Computed values

* CH3C(CH)(CH3)NH2* + O* → CH3C(C)(CH3)NH2* + OH* on Ru(0001): rev-vdW-DF2 (remark: this method missed its lab check) transition-state energy relative to the separately adsorbed reactants 1.39 eV